Relaxed structures from a DFT study of these cases:
- interstitial Cl in Nb2N (P-31m)
- a neutral N vacancy in Nb2N (P-31m); the lowest of the inequivalent N sites
- Cl trapped at a vacancy of N in Nb2N (P-31m); the lowest of the inequivalent N sites
- a neutral Nb vacancy in Nb2N (P-31m)
- Cl trapped at a vacancy of Nb in Nb2N (P-31m)
- Cl migration by the interstitial mechanism in Nb2N (P-31m); at rest Cl takes a site of N and pushes that atom out

They can include metastable forms, forms that only their symmetry keeps from distorting, and reference structures, such as a clean host or a free molecule. Many lattices were held, and may come from another functional. Learned potentials proposed many of the starting structures, and made any amorphous part.

A supercell (1 Cl, 36 N and 72 Nb atoms), relaxed in r2SCAN:
109
Lattice="-10.6757 0 -5.0044 -5.3379 9.2455 5.0044 5.3379 9.2455 -5.0044" pbc="T T T"
Nb -6.419 10.637 -8.932
Nb -6.24 7.665 -8.787
Nb -3.559 9.205 -8.786
N -2.654 10.754 -7.504
Nb -7.103 6.175 -6.258
Nb -1.762 9.232 -6.253
Nb -4.447 7.699 -6.237
Nb -7.133 9.232 -6.225
Nb -4.365 10.734 -6.194
Nb -7.202 12.284 -6.195
N -7.975 4.649 -5.046
N -2.676 4.632 -4.99
N -10.672 9.246 -5.001
N 0 9.248 -5.001
N -5.346 9.256 -4.984
N -5.337 12.328 -5.013
N -7.993 13.871 -4.983
N -2.673 13.856 -4.984
Nb -8.67 2.991 -3.928
Nb -11.599 4.864 -3.928
Nb -3.555 3.081 -3.758
Nb -6.186 4.632 -3.783
Nb -0.887 4.623 -3.763
Nb -8.86 6.184 -3.781
Nb -3.561 6.179 -3.766
Nb 1.777 6.162 -3.757
Nb -6.224 7.716 -3.751
Nb -0.893 7.706 -3.771
Nb -8.874 9.253 -3.77
Nb -3.544 9.251 -3.756
Nb -11.562 10.79 -3.772
Nb -0.905 10.801 -3.77
Nb -8.898 12.313 -3.756
Nb 1.746 12.35 -3.781
Nb -11.55 13.865 -3.767
Nb -0.9 13.865 -3.751
Nb -8.888 15.402 -3.751
Nb -3.57 15.419 -3.756
Nb -6.231 16.929 -3.77
Nb -6.184 1.516 -3.728
Nb -11.565 7.755 -3.728
Nb 1.737 9.221 -3.728
Nb -6.219 10.811 -3.71
Nb -3.582 12.323 -3.71
Nb -6.21 13.85 -3.71
Cl -10.675 3.081 -2.721
N -5.329 3.079 -2.496
N -10.654 6.194 -2.498
N -5.344 6.176 -2.502
N 0.002 6.169 -2.51
N -13.345 7.713 -2.496
N -8.001 7.713 -2.496
N -2.677 7.724 -2.51
N 2.663 7.7 -2.495
N -8.002 10.777 -2.482
N -2.661 10.795 -2.482
N 2.634 10.791 -2.498
N -10.655 12.326 -2.51
N -0.009 12.328 -2.496
N -10.662 15.41 -2.501
N -5.348 15.412 -2.483
N -0.007 15.397 -2.502
N -8.002 16.942 -2.495
N -2.68 16.934 -2.51
N -5.337 12.328 -2.372
Nb -1.782 3.085 -1.262
Nb -4.464 4.63 -1.254
Nb 0.895 4.625 -1.262
Nb -1.794 6.174 -1.294
Nb -12.438 12.336 -1.294
Nb -4.426 1.542 -1.219
Nb -7.096 3.075 -1.221
Nb -9.781 4.72 -1.19
Nb -12.459 6.186 -1.22
Nb -7.112 6.168 -1.233
Nb -9.782 7.727 -1.249
Nb -4.448 7.706 -1.232
Nb 0.88 7.686 -1.219
Nb -7.127 9.234 -1.216
Nb -1.789 9.24 -1.233
Nb -12.466 9.264 -1.219
Nb -9.785 10.799 -1.233
Nb -4.429 10.782 -1.191
Nb 0.87 10.78 -1.248
Nb -7.13 12.314 -1.191
Nb -1.763 12.324 -1.216
Nb -9.784 13.869 -1.232
Nb -4.453 13.887 -1.191
Nb 0.884 13.871 -1.233
Nb -7.122 15.425 -1.216
Nb -1.779 15.409 -1.233
Nb -4.437 16.945 -1.233
N -2.706 4.638 -0.042
N -10.677 9.244 0.003
N -5.341 9.235 0.014
N -2.657 13.871 0.014
Nb -3.587 6.195 1.222
Nb -6.238 7.695 1.238
Nb -8.894 9.242 1.233
Nb -3.558 9.249 1.247
Nb -6.227 10.789 1.242
Nb -3.559 12.326 1.242
N -8.011 10.786 2.494
N -2.665 10.783 2.494
N -5.337 12.328 2.496
Nb -7.117 9.228 3.71
Nb -4.448 10.782 3.743
Nb -4.446 7.688 3.75
N -5.331 9.206 4.962

A supercell (1 Cl, 36 N and 72 Nb atoms), relaxed in r2SCAN:
109
Lattice="-10.6757 0 -5.0044 -5.3379 9.2455 5.0044 5.3379 9.2455 -5.0044" pbc="T T T"
Nb -6.248 7.701 -8.784
Nb -3.543 9.244 -8.797
Nb -6.247 10.773 -8.844
N -5.359 6.173 -7.472
N -8.004 7.706 -7.504
N -2.655 7.733 -7.471
Nb -7.018 12.175 -6.378
Nb -4.432 10.795 -6.286
Nb -7.119 6.176 -6.242
Nb -4.448 7.719 -6.227
Nb -7.129 9.23 -6.229
Nb -1.783 9.258 -6.238
N -7.995 4.626 -5.02
N -2.676 4.627 -4.991
N 0.001 9.244 -5.005
N -5.338 9.275 -4.997
N -5.319 12.314 -5.005
Cl -7.973 13.846 -5.005
N -2.697 13.85 -5.013
Nb -6.216 1.544 -3.755
Nb -8.867 3.053 -3.827
Nb -3.563 3.078 -3.755
Nb -11.56 4.643 -3.817
Nb -6.211 4.621 -3.778
Nb -0.89 4.62 -3.756
Nb -8.872 6.181 -3.794
Nb -3.563 6.173 -3.76
Nb -11.562 7.704 -3.782
Nb -6.218 7.709 -3.756
Nb -0.891 7.694 -3.773
Nb -8.881 9.221 -3.772
Nb -3.545 9.239 -3.764
Nb 1.778 9.226 -3.772
Nb -11.584 10.775 -3.776
Nb -0.903 10.781 -3.771
Nb 1.756 12.321 -3.802
Nb -11.561 13.864 -3.751
Nb -0.904 13.858 -3.783
Nb -3.553 15.424 -3.78
Nb -6.224 16.948 -3.755
Nb 1.775 6.162 -3.743
Nb -6.207 10.801 -3.71
Nb -8.971 12.174 -3.705
Nb -3.56 12.306 -3.723
Nb -8.962 15.529 -3.698
Nb -6.048 13.856 -3.631
N -10.641 3.066 -2.66
N 2.648 10.749 -2.559
N -8.002 1.531 -2.517
N -2.671 1.543 -2.505
N -5.339 3.083 -2.501
N -0.003 3.082 -2.503
N -10.626 6.168 -2.548
N -5.342 6.164 -2.503
N -0.004 6.162 -2.501
N -8 7.699 -2.503
N -2.671 7.702 -2.504
N -7.986 10.738 -2.456
N -2.659 10.784 -2.488
N -10.699 12.317 -2.469
N -0.019 12.299 -2.538
N -5.317 15.444 -2.446
N -5.309 12.303 -2.346
Nb -9.79 4.596 -1.296
Nb -1.779 6.167 -1.251
Nb -12.362 6.302 -1.3
Nb 0.892 10.783 -1.25
Nb 0.751 13.864 -1.307
Nb -4.441 1.546 -1.233
Nb -7.107 3.071 -1.241
Nb -1.779 3.082 -1.25
Nb -4.46 4.62 -1.245
Nb 0.881 4.621 -1.24
Nb -7.118 6.15 -1.25
Nb -9.759 7.701 -1.234
Nb -4.44 7.688 -1.228
Nb 0.884 7.698 -1.244
Nb -7.12 9.213 -1.211
Nb -1.778 9.231 -1.25
Nb -12.456 9.266 -1.229
Nb -9.785 10.781 -1.224
Nb -4.41 10.773 -1.178
Nb -12.458 12.318 -1.245
Nb -7.133 12.31 -1.188
Nb -1.771 12.311 -1.213
Nb -9.794 13.867 -1.221
Nb -4.447 13.889 -1.166
Nb -7.124 15.431 -1.203
Nb -1.788 15.426 -1.226
Nb -4.433 16.959 -1.233
N -2.678 4.625 -0.014
N -10.674 9.238 0.008
N -5.335 9.231 0.015
N 0.006 9.246 -0.009
N -2.649 13.871 0.024
Nb -3.563 6.17 1.219
Nb -6.241 7.699 1.237
Nb -8.895 9.251 1.243
Nb -3.553 9.251 1.244
Nb -6.231 10.793 1.239
Nb -3.563 12.329 1.255
N -5.359 6.176 2.465
N -8.009 7.699 2.498
N -2.673 7.728 2.468
N -2.667 10.784 2.502
Nb -4.444 7.701 3.749
Nb -7.119 9.248 3.742
Nb -4.453 10.787 3.748
N -5.332 9.225 4.98

A supercell (1 Cl, 36 N and 72 Nb atoms), relaxed in r2SCAN:
109
Lattice="-10.6757 0 -5.0044 -5.3379 9.2455 5.0044 5.3379 9.2455 -5.0044" pbc="T T T"
Nb -6.23 7.696 -8.783
Nb -3.546 9.209 -8.814
Nb -6.249 10.77 -8.841
N -5.331 6.167 -7.507
N -7.997 7.721 -7.505
N -2.676 7.7 -7.506
Nb -4.448 10.661 -6.437
Nb -7.226 12.391 -6.438
Nb -7.113 6.18 -6.261
Nb -1.773 9.241 -6.252
Nb -4.451 7.705 -6.246
Nb -7.157 9.262 -6.225
N -7.99 4.633 -5.033
N -2.685 4.633 -4.976
N -10.672 9.247 -5.004
N -0.003 9.247 -5.004
N -5.338 9.271 -5.005
Cl -5.34 12.327 -5.004
N -7.984 13.855 -5.004
N -2.691 13.855 -5.004
Nb -6.223 1.545 -3.773
Nb -8.871 3.071 -3.837
Nb -11.568 4.65 -3.837
Nb -6.219 4.624 -3.779
Nb -0.89 4.625 -3.751
Nb -8.871 6.193 -3.81
Nb -11.571 7.706 -3.773
Nb -6.224 7.705 -3.763
Nb -0.883 7.706 -3.762
Nb -8.902 9.241 -3.757
Nb 1.781 9.239 -3.773
Nb -3.519 9.261 -3.784
Nb -11.567 10.78 -3.762
Nb -0.883 10.783 -3.757
Nb -8.902 12.284 -3.784
Nb 1.741 12.334 -3.81
Nb -0.892 13.87 -3.762
Nb -8.897 15.406 -3.762
Nb -3.592 15.435 -3.784
Nb -6.228 16.957 -3.757
Nb -3.565 3.085 -3.744
Nb -3.562 6.18 -3.748
Nb 1.786 6.168 -3.744
Nb -11.549 13.863 -3.748
Nb -6.226 10.66 -3.571
Nb -3.451 12.39 -3.572
Nb -6.337 13.931 -3.572
N -10.675 3.082 -2.669
N -7.983 1.526 -2.552
N -10.675 6.19 -2.552
N 2.645 10.773 -2.552
N -2.674 1.538 -2.502
N -5.356 3.081 -2.501
N 0 3.082 -2.502
N -5.344 6.167 -2.502
N 0 6.169 -2.502
N -13.334 7.688 -2.501
N -7.999 7.7 -2.502
N -2.678 7.721 -2.504
N -13.339 10.783 -2.502
N -8.03 10.772 -2.452
N -2.645 10.773 -2.452
N -10.657 12.327 -2.504
N 0 12.335 -2.502
N -5.338 15.436 -2.452
N 0 15.401 -2.502
N -2.678 16.934 -2.504
N -5.338 12.327 -2.335
Nb -9.677 4.684 -1.433
Nb -1.782 3.081 -1.254
Nb -4.464 4.618 -1.256
Nb 0.891 4.625 -1.254
Nb -1.785 6.168 -1.261
Nb -12.448 12.331 -1.261
Nb -4.446 1.535 -1.242
Nb -7.111 3.039 -1.221
Nb -12.421 6.19 -1.22
Nb -7.116 6.16 -1.242
Nb -9.785 7.711 -1.247
Nb -4.445 7.696 -1.226
Nb 0.884 7.706 -1.242
Nb -12.45 9.25 -1.242
Nb -7.13 9.208 -1.194
Nb -1.781 9.239 -1.232
Nb -9.79 10.791 -1.232
Nb -4.426 10.77 -1.168
Nb 0.883 10.783 -1.247
Nb -7.142 12.316 -1.168
Nb -1.741 12.335 -1.195
Nb -9.794 13.87 -1.226
Nb -4.445 13.895 -1.168
Nb 0.892 13.87 -1.242
Nb -7.142 15.438 -1.195
Nb -1.773 15.415 -1.226
Nb -4.442 16.951 -1.232
N -2.686 4.632 -0.028
N -10.675 9.241 0
N -5.338 9.226 0.028
N -2.651 13.877 0.028
Nb -3.564 6.17 1.226
Nb -8.9 9.25 1.242
Nb -6.239 7.692 1.256
Nb -3.558 9.237 1.261
Nb -6.229 10.784 1.254
Nb -3.555 12.326 1.254
Nb -4.436 7.692 3.748
Nb -7.117 9.238 3.744
Nb -4.446 10.784 3.75
N -5.337 9.225 4.976

A supercell (1 Cl, 36 N and 72 Nb atoms), relaxed in r2SCAN:
109
Lattice="-10.6757 0 -5.0044 -5.3379 9.2455 5.0044 5.3379 9.2455 -5.0044" pbc="T T T"
Nb -6.231 7.712 -8.77
Nb -3.528 9.21 -8.812
Nb -6.257 10.775 -8.74
N -5.346 6.169 -7.51
Nb -4.372 10.608 -6.395
Nb -7.311 12.35 -6.394
Nb -7.132 6.168 -6.256
Nb -1.735 9.221 -6.268
Nb -4.446 7.683 -6.245
Nb -7.159 9.237 -6.223
Cl -5.337 12.328 -5.174
N -10.666 0.017 -5.008
N -8.026 4.624 -5.008
N -2.687 4.633 -4.999
N -5.352 9.243 -5.005
N 0 9.235 -5.003
N -8.002 13.882 -5.005
N -2.661 13.857 -5.005
N -10.676 3.082 -4.893
Nb -6.201 1.534 -3.764
Nb -3.567 3.084 -3.762
Nb -6.232 4.617 -3.766
Nb -0.891 4.635 -3.785
Nb -8.881 6.208 -3.807
Nb -3.56 6.169 -3.757
Nb 1.784 6.17 -3.762
Nb -11.573 7.732 -3.764
Nb -6.228 7.699 -3.762
Nb -0.89 7.697 -3.756
Nb -3.533 9.247 -3.777
Nb 1.76 9.226 -3.764
Nb -8.903 9.261 -3.772
Nb -11.573 10.791 -3.756
Nb -0.9 10.773 -3.771
Nb -8.909 12.304 -3.778
Nb 1.733 12.319 -3.807
Nb -11.561 13.867 -3.758
Nb -0.884 13.871 -3.762
Nb -8.902 15.413 -3.762
Nb -3.573 15.432 -3.778
Nb -6.212 16.948 -3.772
Nb -8.871 3.062 -3.735
Nb -11.561 4.655 -3.736
Nb -6.228 10.697 -3.643
Nb -3.48 12.373 -3.643
Nb -6.305 13.915 -3.643
N -7.943 1.514 -2.54
N -2.664 1.553 -2.503
N -5.338 3.08 -2.5
N -10.685 6.233 -2.54
N -5.339 6.155 -2.505
N 0.008 6.154 -2.503
N -13.344 7.707 -2.501
N -7.997 7.712 -2.511
N -2.674 7.703 -2.501
N 2.667 7.705 -2.5
N 2.614 10.745 -2.539
N -8.022 10.784 -2.475
N -2.66 10.775 -2.475
N -10.675 12.332 -2.501
N -0.011 12.332 -2.51
N -5.333 15.424 -2.475
N -8.006 16.939 -2.511
N -2.666 16.948 -2.501
N -5.338 12.328 -2.392
Nb -9.671 4.78 -1.391
Nb -1.751 3.077 -1.257
Nb -4.445 4.608 -1.251
Nb 0.871 4.601 -1.257
Nb -9.787 7.756 -1.264
Nb 0.846 10.761 -1.263
Nb -4.431 1.536 -1.238
Nb -7.089 3.051 -1.219
Nb -12.442 6.205 -1.219
Nb -7.1 6.177 -1.241
Nb -1.776 6.161 -1.234
Nb -4.441 7.691 -1.233
Nb 0.876 7.692 -1.238
Nb -7.121 9.228 -1.227
Nb -1.787 9.24 -1.239
Nb -12.46 9.264 -1.238
Nb -9.787 10.796 -1.239
Nb -4.439 10.773 -1.2
Nb -12.459 12.326 -1.234
Nb -7.134 12.327 -1.201
Nb -1.762 12.333 -1.227
Nb -9.802 13.869 -1.233
Nb -4.441 13.884 -1.201
Nb 0.869 13.878 -1.241
Nb -7.131 15.422 -1.227
Nb -1.772 15.423 -1.233
Nb -4.44 16.947 -1.238
N -2.66 4.606 -0.004
N -5.337 9.226 0.005
N -10.667 9.251 0.001
N -0.009 9.251 0.001
N -2.652 13.879 0.005
Nb -3.551 6.163 1.238
Nb -6.232 7.702 1.247
Nb -3.556 9.239 1.242
Nb -8.89 9.25 1.249
Nb -6.237 10.779 1.219
Nb -3.548 12.323 1.219
N -5.338 12.328 2.406
N -5.33 6.168 2.499
N -2.682 10.785 2.501
Nb -4.458 10.814 3.747
Nb -4.438 7.715 3.752
Nb -7.117 9.25 3.77

A supercell (1 Cl, 35 N and 72 Nb atoms), relaxed in r2SCAN:
108
Lattice="-10.6757 0 -5.0044 -5.3379 9.2455 5.0044 5.3379 9.2455 -5.0044" pbc="T T T"
Nb -3.589 9.081 -8.864
Nb -6.251 7.678 -8.781
Nb -6.245 10.773 -8.777
Cl -2.671 10.784 -7.506
N -5.365 12.341 -7.506
Nb -7.118 6.17 -6.252
Nb -7.153 12.343 -6.265
Nb -4.467 7.694 -6.235
Nb -7.151 9.237 -6.231
Nb -1.75 9.082 -6.148
Nb -4.605 10.84 -6.147
N -8.002 4.646 -5.027
N -5.358 9.226 -4.98
N 0.024 9.236 -4.981
N -8.009 13.866 -5.004
N -2.675 13.891 -4.981
Nb -6.074 1.595 -3.859
Nb -9.023 3.187 -3.86
Nb -6.229 4.641 -3.773
Nb -0.877 4.626 -3.772
Nb -8.907 6.194 -3.776
Nb -3.557 6.179 -3.777
Nb 1.775 6.161 -3.769
Nb -11.575 7.705 -3.768
Nb -6.236 7.699 -3.756
Nb -8.896 9.248 -3.769
Nb 1.785 9.239 -3.756
Nb -11.572 10.789 -3.768
Nb -0.89 10.784 -3.75
Nb -8.899 12.312 -3.772
Nb 1.762 12.318 -3.778
Nb -11.564 13.859 -3.768
Nb -6.213 13.856 -3.778
Nb -3.559 15.416 -3.756
Nb -6.21 16.94 -3.772
Nb -3.524 3.097 -3.743
Nb -11.599 4.643 -3.743
Nb -0.887 7.696 -3.739
Nb -3.559 9.243 -3.749
Nb -6.236 10.785 -3.738
Nb -3.559 12.326 -3.75
Nb -0.886 13.873 -3.74
Nb -8.9 15.367 -3.743
N -5.312 3.096 -2.502
N -10.683 6.173 -2.501
N -5.332 6.173 -2.502
N -0.001 6.162 -2.501
N -8.008 7.709 -2.501
N -2.67 7.702 -2.495
N 2.663 7.7 -2.502
N -8.008 10.785 -2.501
N -2.67 10.784 -2.497
N 2.656 10.784 -2.503
N -10.676 12.326 -2.507
N -5.338 12.326 -2.496
N 0 12.325 -2.496
N -10.682 15.397 -2.5
N -5.332 15.396 -2.503
N -0.001 15.407 -2.502
N -8.008 16.917 -2.502
N -2.665 16.945 -2.502
Nb -4.416 4.643 -1.26
Nb 0.885 4.627 -1.264
Nb -12.456 9.243 -1.253
Nb -9.779 10.786 -1.264
Nb -12.455 12.326 -1.253
Nb -7.115 15.367 -1.26
Nb -4.432 1.528 -1.231
Nb -1.763 3.072 -1.225
Nb -9.786 4.641 -1.231
Nb -12.457 6.18 -1.226
Nb -7.108 6.194 -1.227
Nb -1.769 6.171 -1.231
Nb -9.779 7.699 -1.247
Nb -4.441 7.705 -1.236
Nb 0.886 7.7 -1.234
Nb -7.119 9.248 -1.234
Nb -1.786 9.247 -1.234
Nb -4.443 10.789 -1.235
Nb 0.883 10.791 -1.236
Nb -7.116 12.312 -1.231
Nb -1.779 12.319 -1.235
Nb -9.802 13.856 -1.225
Nb -4.451 13.858 -1.236
Nb 0.876 13.871 -1.231
Nb -1.776 15.406 -1.235
Nb -4.426 16.924 -1.227
Nb -6.993 3.186 -1.145
N -2.669 4.623 0.001
N -10.658 9.227 -0.023
N -5.337 9.245 0.001
N -0.002 9.245 0.001
N -8.006 13.865 0.001
N -2.67 13.865 0
Nb -3.57 6.171 1.232
Nb -6.226 7.7 1.235
Nb -8.865 9.237 1.228
Nb -3.553 9.247 1.236
Nb -6.222 10.791 1.237
Nb -3.56 12.319 1.236
N -2.669 7.703 2.497
N -7.995 10.785 2.504
N -2.669 10.785 2.499
N -5.339 12.325 2.498
Nb -4.453 7.695 3.74
Nb -7.125 9.239 3.757
Nb -4.449 10.784 3.751
N -5.363 9.236 4.982

A supercell (1 Cl, 36 N and 71 Nb atoms), relaxed in r2SCAN:
108
Lattice="-10.6757 0 -5.0044 -5.3379 9.2455 5.0044 5.3379 9.2455 -5.0044" pbc="T T T"
Nb -6.232 7.689 -8.777
Nb -3.569 9.189 -8.81
Nb -6.214 10.796 -8.767
N -2.731 10.719 -7.584
N -5.346 6.158 -7.505
N -8.007 7.696 -7.502
N -2.673 7.698 -7.495
N -7.998 10.783 -7.505
Nb -7.115 9.242 -6.251
Nb -1.823 9.274 -6.275
Nb -4.455 10.758 -6.284
Nb -7.12 6.162 -6.237
Nb -4.462 7.69 -6.237
Nb -7.11 12.329 -6.248
Cl -1.489 11.826 -5.423
N 0.005 9.237 -5.058
N -7.999 4.61 -4.999
N -10.674 9.244 -4.991
N -5.351 9.237 -4.999
N -8.013 13.874 -5.013
Nb -8.875 3.029 -3.77
Nb -3.504 3.063 -3.806
Nb -11.544 4.624 -3.756
Nb -6.191 4.578 -3.77
Nb -0.873 4.619 -3.772
Nb -8.888 6.15 -3.753
Nb -3.573 6.157 -3.763
Nb 1.778 6.167 -3.77
Nb -11.571 7.695 -3.763
Nb -6.239 7.688 -3.756
Nb -0.909 7.66 -3.786
Nb -8.884 9.246 -3.763
Nb -3.588 9.239 -3.755
Nb 1.829 9.241 -3.786
Nb -11.568 10.792 -3.766
Nb -6.229 10.79 -3.778
Nb -8.897 12.335 -3.765
Nb -3.559 12.354 -3.803
Nb 1.8 12.35 -3.755
Nb -11.565 13.869 -3.769
Nb -6.224 13.878 -3.774
Nb -0.911 13.882 -3.803
Nb -8.9 15.405 -3.756
Nb -6.241 16.964 -3.768
Nb -6.235 1.555 -3.712
Nb -3.597 15.476 -3.734
Nb -0.729 10.51 -3.523
N -5.248 3.103 -2.579
N -2.661 1.542 -2.491
N -10.655 3.095 -2.495
N 0.009 3.087 -2.501
N -10.675 6.171 -2.496
N -5.358 6.153 -2.494
N 0.008 6.16 -2.497
N -8.013 7.708 -2.496
N -2.669 7.695 -2.501
N -8.011 10.794 -2.506
N -2.674 10.785 -2.524
N -10.676 12.332 -2.51
N -5.316 12.338 -2.529
N 0.004 12.332 -2.524
N -5.36 15.424 -2.489
Nb -4.451 1.594 -1.27
Nb -4.419 4.615 -1.28
Nb -7.1 12.337 -1.268
Nb -1.759 3.087 -1.232
Nb -9.781 4.635 -1.222
Nb 0.893 4.624 -1.233
Nb -12.46 6.177 -1.237
Nb -7.13 6.166 -1.222
Nb -1.776 6.16 -1.247
Nb -9.792 7.715 -1.24
Nb -4.453 7.7 -1.243
Nb 0.886 7.713 -1.244
Nb -1.793 9.229 -1.222
Nb -12.471 9.255 -1.23
Nb -7.126 9.257 -1.237
Nb -9.786 10.805 -1.23
Nb -4.441 10.793 -1.25
Nb 0.912 10.79 -1.222
Nb -12.452 12.322 -1.249
Nb -1.775 12.32 -1.248
Nb -9.788 13.868 -1.24
Nb -4.446 13.87 -1.249
Nb 0.881 13.866 -1.25
Nb -7.121 15.415 -1.242
Nb -1.782 15.408 -1.249
Nb -4.454 16.96 -1.237
N -2.655 4.63 0.005
N -10.689 9.268 0.002
N -5.339 9.255 -0.009
N -7.991 13.873 -0.014
N -2.667 13.866 -0.008
N -8.092 4.772 0.072
Nb -3.561 6.168 1.227
Nb -6.238 7.707 1.23
Nb -3.564 9.25 1.239
Nb -8.901 9.264 1.236
Nb -6.221 10.788 1.248
Nb -3.559 12.328 1.236
N -5.358 6.151 2.475
N -8.008 7.731 2.515
N -2.672 7.712 2.499
N -2.672 10.789 2.495
Nb -4.465 7.695 3.736
Nb -7.119 9.252 3.762
Nb -4.446 10.789 3.764
N -5.349 9.235 4.99
